Calculated properties

LAK with a full core hole on r²SCAN geometries predicts that the mean spectrum of 32 random O atoms in a-InGaZnO4 (cooling rate 270 K/ps) (1 eV-broadened spectrum of the pristine material, energy-calibrated to the exp. ZnO peak) (remark: not checked against measurements; a learned potential made the glass) has a cross-section at the top of the only O K-edge NEXAFS peak of 0.90 Mb.